Calculated properties

At the PET-OMAD-S (machine-learned potential) level, In4NSb3 (I-42m, No. 121) shows a Voigt–Reuss–Hill shear modulus of 21.69 GPa, a Hill-averaged Young's modulus of 57.31 GPa, an elastic stiffness c11 of 76.72 GPa, an elastic stiffness c12 of 43.15 GPa, an elastic stiffness c13 of 43.38 GPa and an elastic stiffness c33 of 68.54 GPa.
According to PET-OMat-S (machine-learned potential), Na3CaYS4 (P-43m, No. 215) has a Voigt–Reuss–Hill shear modulus of 14.21 GPa, a Hill-averaged Young's modulus of 37.93 GPa, an elastic stiffness c11 of 56.75 GPa, an elastic stiffness c12 of 29.04 GPa, an elastic stiffness c44 of 14.44 GPa and a Voigt-Reuss-Hill Poisson ratio ν_VRH of 0.335.
At the MACE-MPA-0 (machine-learned potential) level, SrPtPb (P-6m2, No. 187) shows a Voigt–Reuss–Hill shear modulus of 15.51 GPa, a Hill-averaged Young's modulus of 41.81 GPa, an energy relative to the P213 phase of -1.98 meV/atom, a Voigt-Reuss-Hill Poisson ratio ν_VRH of 0.348, an isotropic aggregate VP of 2.599 km/s and a S-wave velocity of the polycrystalline material of 1.256 km/s.
At the MACE-MPA-0 (machine-learned potential) level, HfZr2TiN4 (C2, No. 5) shows a Voigt–Reuss–Hill shear modulus of 132.4 GPa, a Hill-averaged Young's modulus of 340.0 GPa, a highest Γ-point phonon frequency of the simulation cell of 544.2 1/cm, an E − E(Pmmm ordering) of -9.545 meV/atom, a Voigt-Reuss-Hill Poisson ratio ν_VRH of 0.284 and an isotropic aggregate VP of 7.245 km/s.
According to PBEsol, SrCa3O4 (Pm-3m, No. 221) has a Voigt–Reuss–Hill shear modulus of 72.94 GPa, a Hill-averaged Young's modulus of 178.8 GPa, an elastic stiffness c11 of 214.2 GPa, an elastic stiffness c12 of 56.10 GPa and an elastic stiffness c44 of 69.13 GPa.
At the PBEsol level, ScInSe2 (P-3m1, No. 164) shows a Voigt–Reuss–Hill shear modulus of 21.99 GPa, a Hill-averaged Young's modulus of 56.97 GPa, an elastic stiffness c11 of 76.27 GPa, an elastic stiffness c12 of 26.90 GPa, an elastic stiffness c13 of 29.80 GPa and an elastic stiffness c33 of 94.12 GPa.
According to PET-MAD-S 1.6+D3(BJ) (machine-learned potential), Hg5ZnS4Te2 (P3m1, No. 156) has a Voigt–Reuss–Hill shear modulus of 13.80 GPa, a Hill-averaged Young's modulus of 38.06 GPa, an elastic stiffness c11 of 67.20 GPa, an elastic stiffness c12 of 42.84 GPa, an elastic stiffness c13 of 39.77 GPa and an elastic stiffness c33 of 97.14 GPa.
At the SevenNet-l3i5 (machine-learned potential) level, Ba2SrBr6 (P-62m) shows a Voigt–Reuss–Hill shear modulus of 11.03 GPa, a Hill-averaged Young's modulus of 29.43 GPa, an elastic stiffness c11 of 44.31 GPa, an elastic stiffness c12 of 26.81 GPa, an elastic stiffness c13 of 20.92 GPa and an elastic stiffness c33 of 41.11 GPa.
At the MACE-MPA-0 (machine-learned potential) level, Y6Ir4AgAu (I4/mmm, No. 139) shows a Voigt–Reuss–Hill shear modulus of 33.59 GPa, a Hill-averaged Young's modulus of 90.74 GPa, an elastic stiffness c11 of 153.2 GPa, an elastic stiffness c12 of 73.17 GPa, an elastic stiffness c13 of 81.87 GPa and an elastic stiffness c33 of 133.0 GPa.
At the PBEsol level, Cd3Zn2STe4 (Cm) shows a Voigt–Reuss–Hill shear modulus of 18.19 GPa, a Hill-averaged Young's modulus of 48.41 GPa, a Voigt-Reuss-Hill Poisson ratio ν_VRH of 0.331, an isotropic aggregate VP of 3.552 km/s and a S-wave velocity of the polycrystalline material of 1.787 km/s.
According to PET-OMat-S (machine-learned potential), Ag8Al (I4/mmm) has a Voigt–Reuss–Hill shear modulus of 22.31 GPa, a Hill-averaged Young's modulus of 61.75 GPa, an elastic stiffness c11 of 130.5 GPa, an elastic stiffness c12 of 55.10 GPa, an elastic stiffness c13 of 81.22 GPa and an elastic stiffness c33 of 103.0 GPa.
According to PET-OMat-S (machine-learned potential), BaCaRh4In2 (P2/m, No. 10) has a Voigt–Reuss–Hill shear modulus of 22.71 GPa, a Hill-averaged Young's modulus of 60.50 GPa, a Voigt-Reuss-Hill Poisson ratio ν_VRH of 0.332, an isotropic aggregate VP of 3.650 km/s, a S-wave velocity of the polycrystalline material of 1.830 km/s and a θD^el of 208.8 K.
At the MACE-MPA-0 (machine-learned potential) level, TaFePd4 (Cmmm) shows a Voigt–Reuss–Hill shear modulus of 70.16 GPa, a Hill-averaged Young's modulus of 184.6 GPa, a highest Γ-point phonon frequency of the simulation cell of 205.4 1/cm, a Voigt-Reuss-Hill Poisson ratio ν_VRH of 0.315, an isotropic aggregate VP of 4.627 km/s and a S-wave velocity of the polycrystalline material of 2.403 km/s.
Experimentally, MgGeO3 (ilmenite structure, R-3) has a longitudinal speed of sound of 7.97 km/s (polycrystal) and a transverse speed of sound of 4.21 km/s (polycrystal). At the SG4 level, perovskite MgGeO3 (Pnma) shows a Voigt–Reuss–Hill shear modulus of 117.4 GPa, a Hill-averaged Young's modulus of 294.8 GPa, a Voigt-Reuss-Hill Poisson ratio ν_VRH of 0.255, an isotropic aggregate VP of 8.278 km/s and a S-wave velocity of the polycrystalline material of 4.745 km/s.
According to MACE-MPA-0 (machine-learned potential), InGa4P5 (Cm, No. 8) has a Voigt–Reuss–Hill shear modulus of 39.69 GPa, a Hill-averaged Young's modulus of 101.6 GPa, a Voigt-Reuss-Hill Poisson ratio ν_VRH of 0.280, a Vickers hardness predicted by an empirical model of 5.993 GPa, an isotropic aggregate VP of 5.603 km/s and a S-wave velocity of the polycrystalline material of 3.095 km/s.
At the MACE-MPA-0 (machine-learned potential) level, Ga2Al4Sb3As3 (P3m1, No. 156) shows a Voigt–Reuss–Hill shear modulus of 27.91 GPa, a Hill-averaged Young's modulus of 72.45 GPa, an elastic stiffness c11 of 96.55 GPa, an elastic stiffness c12 of 42.92 GPa, an elastic stiffness c13 of 35.55 GPa and an elastic stiffness c33 of 118.2 GPa.